Simulation summary

AlGa$_2$N$_2$As (space group P3m1) (at 2 GPa) was studied in DFT (PBEsol), where its average DOS within approximately ±0.4 eV of the Fermi level equals 0.141 states/eV per atom. GaIn$_5$S$_8$ (space group I$\bar{4}$) (at 8 GPa) was studied in hybrid DFT (HSE06), where its average DOS within approximately ±0.4 eV of the Fermi level equals 0.099 states/eV per atom. Within DFT (LDA), Mg3Zn5Ge4 (space group P-43m) is found to have an average DOS within approximately ±0.4 eV of the Fermi level of 0.161 states/eV per atom and a highest zone-center phonon frequency of the computed cell of 281.4 cm-1. AlPtY$_2$ (space group Amm2) was studied in hybrid DFT (HSE06), where its average DOS within approximately ±0.4 eV of the Fermi level equals 0.665 states/eV per atom. LuAgCuZn3 (space group Amm2) was studied in r2SCAN+D4, where its average DOS within approximately ±0.4 eV of the Fermi level equals 0.387 states/eV per atom. Zr$_2$HfSe$_3$Te$_3$ (space group P31m) was studied in vdW-DF3-opt1, where its average DOS within approximately ±0.4 eV of the Fermi level equals 0.280 states/eV per atom and its ZrSeTe–HfSeTe mixing energy (P3m1 endmembers as reference) equals -0.085 meV atom⁻¹. In$_4$Ca$_2$Si$_3$Ge (space group Cm) was studied in DFT (r2SCAN), where its average DOS within approximately ±0.4 eV of the Fermi level equals 0.126 states/eV per atom, its highest zone-center phonon frequency of the computed cell equals 305.8 cm-1 and its CaIn$_2$Ge$_2$–CaIn$_2$Si$_2$ mixing energy (P$\bar{3}$m1 endmembers as reference) equals 0.327 meV atom⁻¹. Within hybrid DFT (HSE06), GaGd$_3$O (space group P$\bar{4}$m2) is found to have an average DOS within approximately ±0.4 eV of the Fermi level of 0.434 states/eV per atom and a highest spin moment of any atom of 7.110 μ_B. Within OFR2, AlB2 (space group P6/mmm) is found to have an average DOS within approximately ±0.4 eV of the Fermi level of 0.129 states/eV per atom. Within rMGGAC, MoHf$_5$ (space group Cmmm) is found to have an average DOS within approximately ±0.4 eV of the Fermi level of 0.886 states/eV per atom. Within WC, Al$_4$Co$_6$NbTa (space group I4/mmm) ((001) biaxial strain, ε = -0.75%) is found to have an average DOS within approximately ±0.4 eV of the Fermi level of 0.563 states/eV per atom. Within DFT (r2SCAN), Ti2VC2Si (space group P3m1) is found to have an average DOS within approximately ±0.4 eV of the Fermi level of 0.341 states/eV per atom.